First-principles data

DFT (LDA) run on GaAl4P2As3 (R3m), neutral phosphorus antisite on the arsenic site (site 2 of 3), 70-atom simulation cell, with respect to the elemental phases (remark: doubtful: it includes the strain energy of another functional's geometry) finished: formation energy E_f = -0.2 eV
DFT-PBEsol run on Sr3NBi (P63/mmc), P substituting for N, 1 in 6 finished: ΔE_sub = 0.8 eV